DFT results

1. hexagonal LuCo<sub>3</sub>B<sub>2</sub> (P6/mmm): DFT (PBEsol) N(E) within ~0.2 eV of E<sub>F</sub> 0.567 states/eV per atom, polarization-averaged intraband plasma energy 4.437 eV, in-plane Drude plasma frequency 2.116 eV, Drude ħω_p (c-axis component) 7.078 eV, product of resistivity and electron mean free path, averaged over directions 11.22 10⁻¹⁶ Ω m², in-plane ρλ product 38.74 10⁻¹⁶ Ω m²